First-principles data

r2SCAN predicts that CrB-type strontium monogermanide has an a-axis plasma energy of 2.5 eV, a Drude plasma frequency along b of 1.5 eV and a c-axis plasma frequency of 3.4 eV.